Calculated properties

With r²SCAN+rVV10, we obtain for LuBiSe2 [R-3m] a ħω_p,b of 4.67 eV, a c-axis plasma frequency of 0.62 eV and a highest Drude plasma frequency along any direction of 4.67 eV.
Calculations on Rb4Pd [Pmmn] with r²SCAN+rVV10 yield a ħω_p,b of 3.41 eV, a c-axis plasma frequency of 1.08 eV and a highest Drude plasma frequency along any direction of 3.41 eV.
With r²SCAN+rVV10, we obtain for LuTe3 [Cmcm] a ħω_p,b of 0.59 eV, a c-axis plasma frequency of 7.67 eV and a highest Drude plasma frequency along any direction of 7.67 eV.